Simulation summary

Formula; Space group; Case; Functional; Remark; top zone-centre optical mode [cm-1]
dhcp Al; P63/mmc; +2.25% biaxial strain in the (0001) plane, other dimensions held; PBEsol; without LO-TO splitting; 308